Simulation summary

Compound  Space group  Case  Method  Remark  Result
m-zirconium dioxide  -  $\mathrm{N_{O}}$–$\mathrm{H_{i}}$ pair, charge 0, at a 3-fold site of O, C1 symmetry, local vibrational mode: the highest of 2, mainly a stretch of N-H  DFT (r2SCAN)  -  proportion of the vibrational mode's kinetic energy localised on the hydrogen of the defect 0.94; proportion of the vibrational mode's kinetic energy localised on the nitrogen of the defect 0.06
diamond-cubic germanium  -  $\mathrm{Sb_{Ge}}$–$\mathrm{H_{i}}$ pair, at the measured lattice, charge 0, C3v symmetry, local vibrational mode: the 2nd highest of 2, a bend or wag of H across its bond to Ge, 2-fold degenerate  DFT (r2SCAN)  the cell may be too small  proportion of the vibrational mode's kinetic energy localised on the hydrogen of the defect 0.99
quartz (silica)  P3$_{2}$21  $\mathrm{Al_{Si}}$–$\mathrm{C_{Si}}$ pair, charge -1, C1 symmetry, local vibrational mode: the 3rd highest of 5, in a phonon gap  DFT (r2SCAN)  -  proportion of the vibrational mode's kinetic energy localised on the carbon of the defect 0.39; fractional contribution to the kinetic energy of the mode from one oxygen atom located 1.42 Å from the defect carbon 0.20; fractional contribution to the kinetic energy of the mode from one oxygen atom located 1.43 Å from the defect carbon 0.14; mode kinetic energy fraction on the larger contributor of 2 nearby Si atoms 0.06; fractional contribution to the kinetic energy of the mode from one oxygen atom located 1.32 Å from the defect carbon 0.04; fractional contribution of a nearby silicon atom to the kinetic energy of the mode (lesser of 2 such contributions) 0.02
diamond cubic Si  Fd-3m  interstitial C next to interstitial N, charge -1, Cs symmetry, local vibrational mode: the 4th highest of 6  DFT (r2SCAN)  -  proportion of the vibrational mode's kinetic energy localised on the nitrogen of the defect 0.68; squared amplitude of the normalized mass-weighted eigenvector on a Si atom 1.74 Å from the defect N 0.22; squared amplitude of the normalized mass-weighted eigenvector on a Si atom 1.77 Å from the defect N 0.06; squared amplitude of the normalized mass-weighted eigenvector on a Si atom 1.71 Å from the defect N 0.02; angle of the mode eigenvector to a ⟨100⟩ axis at the defect's nitrogen atom 24 degrees
cubic diamond (carbon)  -  $\mathrm{H_{i}}$, charge -1, D3d symmetry, local vibrational mode: the 2nd highest of 2, a bend or wag of H across its bonds to C and C, 2-fold degenerate  DFT (r2SCAN)  -  proportion of the vibrational mode's kinetic energy localised on the hydrogen of the defect 0.83
wurtzite gallium nitride  P6$_{3}$mc  $\mathrm{O_{N}}$–$\mathrm{H_{i}}$ pair, charge 0, Cs symmetry, local vibrational mode: the 4th highest of 4, in a phonon gap  DFT (r2SCAN)  -  proportion of the vibrational mode's kinetic energy localised on the oxygen of the defect 0.72; squared amplitude of the normalized mass-weighted eigenvector on a Ga atom 1.93 Å from the defect O 0.05; squared amplitude of the normalized mass-weighted eigenvector on a Ga atom 1.92 Å from the defect O 0.04; proportion of the vibrational mode's kinetic energy localised on the hydrogen of the defect 0.03; fraction of the mode's kinetic energy on a Ga atom 1.70 Å from the defect's H atom (larger fraction of 2 such atoms) 0.02; kinetic energy fraction of the mode localized on the smaller contributor of the 2 Ga neighbors at 1.70 Å from the defect H 0.02
orthorhombic disilicon dinitride oxide  Cmc2$_{1}$  $\mathrm{V_{N}}$–$\mathrm{H_{i}}$ pair, charge -2, C1 symmetry, local vibrational mode: the only one, mainly a stretch of Si-H  DFT (r2SCAN)  -  proportion of the vibrational mode's kinetic energy localised on the hydrogen of the defect 0.97
α-aluminum oxide  -  $\mathrm{Zr_{Al}}$–$\mathrm{H_{i}}$ pair, charge 0, C3 symmetry, local vibrational mode: the highest of 2, mainly a stretch of Zr-H  DFT (r2SCAN)  -  proportion of the vibrational mode's kinetic energy localised on the hydrogen of the defect 0.99; tilt of the defect H atom's oscillation direction away from the c-axis 0 degrees
4H-silicon carbide  -  $\mathrm{P_{Si}}$–$\mathrm{C_{i}}$ pair, 4H polytype, charge 0, Cs symmetry, local vibrational mode: the 2nd highest of 4, shared by the defect's C and P  DFT (r2SCAN)  may lie within the host's longitudinal optical band  proportion of the vibrational mode's kinetic energy localised on the carbon of the defect 0.42; squared amplitude of the mode's normalized mass-weighted eigenvector on one C atom 1.40 Å from the defect's C 0.30; proportion of the vibrational mode's kinetic energy localised on the phosphorus of the defect 0.14; mode kinetic energy fraction on the larger contributor of 2 nearby C atoms 0.03; fractional contribution of a nearby carbon atom to the kinetic energy of the mode (lesser of 2 such contributions) 0.02; tilt of the defect C atom's oscillation direction away from the c-axis 60 degrees
β-silicon nitride  P6$_{3}$/m  $\mathrm{C_{Si}}$–$\mathrm{Hf_{Si}}$ pair, charge +1, C1 symmetry, local vibrational mode: the highest of 3, mainly a stretch of N-C  DFT (r2SCAN)  -  proportion of the vibrational mode's kinetic energy localised on the carbon of the defect 0.62; fractional contribution to the kinetic energy of the mode from one nitrogen atom located 1.35 Å from the defect carbon 0.28; fractional contribution to the kinetic energy of the mode from one nitrogen atom located 1.38 Å from the defect carbon 0.04; tilt of the defect C atom's oscillation direction away from the c-axis 26 degrees
beta-gallium(III) oxide  C2/m  $\mathrm{Ge_{Ga}}$–$\mathrm{H_{i}}$ pair, charge 0, at a 4-fold site of Ga, C1 symmetry, local vibrational mode: the highest of 3, mainly a stretch of Ge-H  DFT (r2SCAN)  -  proportion of the vibrational mode's kinetic energy localised on the hydrogen of the defect 0.98
2H-molybdenum disulphide  -  $\mathrm{H_{i}}$–$\mathrm{H_{i}}$ pair, 2H polytype, at the measured lattice, charge 0, Ci symmetry, local vibrational mode: the highest of 4, mainly a stretch of H-H  DFT (r2SCAN)  -  fractional contribution of one of the defect's two hydrogen atoms to the kinetic energy of the mode 0.50; fraction of the mode's kinetic energy on the other of the two defect H atoms 0.50; tilt of the oscillation direction away from the c-axis for the other H atom of the defect complex 85 degrees